With r2SCAN, we obtain for orthorhombic Pd4Sn4Sr3 [No. 71] a L* value of 78, an a* coordinate in CIELAB color space of 1, a b* (CIELAB color) of 10 and a CIE 1976 a,b chroma of 10.